r²SCAN+U gives Mn3SiO4F2 [No. 62] a total magnetic moment per atom of 0.0 μ_B/atom.

r²SCAN gives FeGa2Se4 [No. 82] a total magnetic moment per atom of 0.0 μ_B/atom.

r²SCAN gives double perovskite NaLa2OsO6 a total magnetic moment per atom of 0.0 μ_B/atom.

r²SCAN predicts that Mn2SiSe4 [Pnma] has a total magnetic moment per atom of 0.0 μ_B/atom.

r²SCAN gives CrGe [P213] a total magnetic moment per atom of 0.0 μ_B/atom.

r²SCAN+U gives perovskite YbFO a total magnetic moment per atom of 0.0 μ_B/atom. In the lab, it shows a saturation moment per atom of 0.009 μB (orthoferrite, in a saturating field, weak ferromagnetic moment of canted antiferromagnet).

r²SCAN+U predicts that CaNi2O4 [P2/c] has a total magnetic moment per atom of 0.1 μ_B/atom.

r²SCAN predicts that Ca3V2O3S4 [No. 173] has a total magnetic moment per atom of 0.2 μ_B/atom.

r²SCAN+U predicts that Sr2Co(BO3)2 [No. 12] has a total magnetic moment per atom of 0.0 μ_B/atom.

r²SCAN+U gives Ti8O13 [No. 148] a total magnetic moment per atom of 0.0 μ_B/atom.

r²SCAN+U predicts that BaCo2(PO4)2 [No. 14] has a total magnetic moment per atom of 0.0 μ_B/atom.

r²SCAN+U predicts that Cu2AlCrO4 [No. 164] has a total magnetic moment per atom of 0.0 μ_B/atom.

r²SCAN gives Cr2As [No. 189] a total magnetic moment per atom of 0.3 μ_B/atom.

r²SCAN predicts that Ba2CrTaS6 [No. 166] has a total magnetic moment per atom of 0.0 μ_B/atom.

r²SCAN+U gives Ba4CaMn2MoO12 [No. 160] a total magnetic moment per atom of 0.0 μ_B/atom.

r²SCAN+U gives Li2CrCl4 [No. 15] a total magnetic moment per atom of 0.0 μ_B/atom.